Simulation summary

Crystal & Symmetry & Case & Theory & Remark & Calculated band gap E$_{g}$ [eV] & expt. \\
\hline
orthorhombic VTl$_{3}$O$_{4}$ & #44 & ε_[100] = +1.5%, uniaxial & evGW@r²SCAN & doubtful: the step to a band edge, which was taken from another method's bands, may not hold here & 3.89 & - \\
BeInAlSe4 & I-4 & - & hybrid DFT (HSE06) & - & 2.52 & - \\
Cd3HgTe4 & R3m & +1.5% uniaxial strain along [1-100] & hybrid DFT (HSE06) & - & 0.86 & Cd0.75Hg0.25Te (alloy, F-43m): optical gap 1.03 eV (film, electrodeposited, annealed at 300 C, optical absorption) \\
tetragonal PbCl$_{4}$ & #121 & - & HSE06+D3 & - & 3.50 & - \\